1. amorphous In-Ga-Zn oxide (In:Ga:Zn = 1:3:2), Ga atom (bonded to 5 O at 1.83 to 2.18 Å), defect-free, quenched sample 6: r2SCAN with semicore states (remark: such values missed their lab check; a learned potential made the glass) C_Q (e²qQ/h) of ⁷¹Ga -26.8 MHz
2. adsorbate-free Au(111) surface, ordered monolayer of the carboxylic acid C7HF5O2 (R-COOH → RCOO* + ½ H2, R = pentafluorophenyl), molecular coverage 3.92 nm⁻², 2 per periodic cell: rev-vdW-DF2 (remark: not checked against measurements; without the herringbone reconstruction) grafting energy per molecule from the vapour onto the ungrafted surface (favourable when negative) -0.22 eV, reaction energy per unit area relative to the uncoated surface and gas-phase molecules (negative = favorable) -0.9 eV/nm², φ (uncoated substrate) 5.50 eV
3. hydroxylated α-cristobalite SiO2(101) (single silanols, 4.9 OH/nm²), reaction O-H* + SiCl4 + pyridine → O-SiCl3* + pyridine·HCl (first ligand exchange), 1.63 nm² supercell: r2SCAN+rVV10 (remark: this method missed its lab check on barriers) ΔE‡ relative to the adsorbed reactants 0.66 eV, transition-state energy relative to the separated reactants -0.71 eV, activation barrier for the reverse reaction, starting from the adsorbed products 1.41 eV, largest energy rise from any state to any later state along the reaction coordinate, including product desorption 1.27 eV
4. Cu(hfac)2 adsorbed on Al/Cu-terminated η2-CuAl(001) (axes b < c < a), hfac: hexafluoroacetylacetonate: optB88-vdW//rev-vdW-DF2 (remark: the same calculation in rev-vdW-DF2 missed its lab check on binding energies) harmonic free energy of adsorption at 10 Pa and 200 °C -4.21 eV, harmonic free energy of adsorption at 10 Pa and 300 °C -3.90 eV, harmonic free energy of adsorption at 10 Pa and 400 °C -3.59 eV
5. amorphous HfO2 surface with 6.7 nm⁻² OH, modified by OH→F replacement at 6.7 nm⁻², recoil ejection of HfF from the surface, outward-normal kick to HfF (2× Hf-O, 3× Hf-F surface bonds, Hf at −1.90 Å relative to the highest atom), 1.19 nm² cell area, 0 K, one trajectory, 16.91 eV recoil, fragment comprising the kicked atoms and ligands that remained bound to them, less any that dissociated: r2SCAN molecular dynamics (remark: a learned potential made the glass) spin moment integrated in the departing fragment's atomic spheres at 173.86 fs 0.00 μB, spin moment integrated in the departing fragment's atomic spheres at 222.71 fs 0.01 μB
6. antipolar orthorhombic (Pbca) ZrO2 doped with 12.5 cat.% Gd, charge-compensated by oxygen vacancies on 3.12% of the O sites, εxx = εyy = 0% referred to the polar phase's (001) plane, this phase's own lowest-energy orientation, one SQS realization, Zr28Gd4O62: r2SCAN+rVV10 (remark: not checked against measurements; a more distorted form of the stress-free polar phase is lower) total energy relative to the ferroelectric orthorhombic (Pca2_1) film -15.4 meV per formula unit
7. germanium, Mn on a lattice site, at the measured lattice, charge -2, spin 5/2, about Td symmetry, nucleus: Mn with 4 Ge at 2.45 to 2.46 Å, part of the defect and with the most spin: DD-PBE0 on HSE06 geometries (remark: not checked against measurements) CQ(⁵⁵Mn) 0.00 MHz
8. AlSc [Pm-3m, #221], freestanding 1.01-nm-diameter nanowire oriented along the [110] direction, 20 atoms per unit cell, composition Al10Sc10, T = 300 K, transport along the wire axis: r2SCAN meta-GGA (remark: not checked against measurements; magnetic here, unlike the bulk, perhaps spuriously) G_ball (ΔEF = -0.2 eV) 2.61 G₀, G_ball (ΔEF = -0.1 eV) 1.56 G₀, G_ball (ΔEF = +0.1 eV) 1.62 G₀, G_ball (ΔEF = +0.2 eV) 2.81 G₀
9. gas-phase oxidative addition RhCp(CO) + H2S → RhHCp(SH)(CO): ωB97X-D3(BJ) ΔS_rxn at 298 K and 1 bar -156.8 J/(mol K), ZPE contribution to the enthalpy of reaction 12.4 kJ/mol
10. layer of (001)-oriented m-HfO2 with an amorphous SiO2 underlayer, Hf atom (bonded to 6 O at 1.90 to 2.24 Å and 1 H at 1.94 Å; bonded to the added H; 1.6 Å into the monoclinic HfO2 from the interface) at interstitial H (charge -1; 0.4 Å into the monoclinic HfO2 from the interface) in a stack: r2SCAN ΔSCF on HSE06 geometries (remark: atoms' shifts narrowly missed their lab check; one small model of the interface; the frozen core made Hf's shifts 21% too large in test molecules) Hf 4f core-level shift relative to the same atom in the defect-free structure -0.77 eV
11. aluminum nitride, pair made of Sc on the Al site and a native N interstitial, charge +2, spin 1/2, about Cs symmetry, nucleus: Sc with 6 N at 2.00 to 2.34 Å, part of the defect, 2.33 Å from the atom with the most spin: DD-PBE0 on HSE06 geometries (remark: transition-metal guests' couplings missed their lab check) isotropic ⁴⁵Sc hyperfine coupling constant A_iso -14.3 MHz, ⁴⁵Sc dipolar hyperfine coupling constant T (A∥ = a_iso + 2T) 1.25 MHz
12. wurtzite beryllium oxide [P63mc, #186], Be vacancy, overall spin moment 2 μB when the defect charge is 0, 1 μB when it is -1: DD-r2SCAN configuration-coordinate difference ΔQ between the q = 0 and q = -1 equilibrium geometries 1.01 amu^½ Å, largest atomic displacement between the 0 and -1 charge states 0.18 Å